cubic In₂O₃, Fe_{In} center, charge +2, spin 3/2, on the In site with 6 O at a mean 2.18 Å, about S6 symmetry, nucleus: In with 6 O at 2.13 to 2.23 Å, 6.35 Å from the atom with the most spin, mean of 6 alike / r²SCAN on HSE06 geometries / indium-115 quadrupole coupling constant eQV_zz/h -100 MHz / Voronoi atomic spin population ρ 0.000 electrons
monoclinic InGaZnO₄ (No. 10), (Li_{Zn}–V_{O}) defect complex, Ga and Zn ordered in rows, charge 0, spin 1/2, on the O site with 3 In and 1 Zn at a mean 2.12 Å, about Cs symmetry, nucleus: In with 5 O at 2.13 to 2.19 Å, with the most spin / HSE (remark: this charge is never the stable one) / indium-115 quadrupole coupling constant eQV_zz/h 170 MHz / ηQ 0.13 / Voronoi atomic spin population ρ 0.173 electrons / s-orbital spin population in the atom's PAW sphere 0.047 electrons / local p-channel spin population (PAW-sphere projection) 0.026 electrons / d-orbital spin population in the atom's PAW sphere 0.008 electrons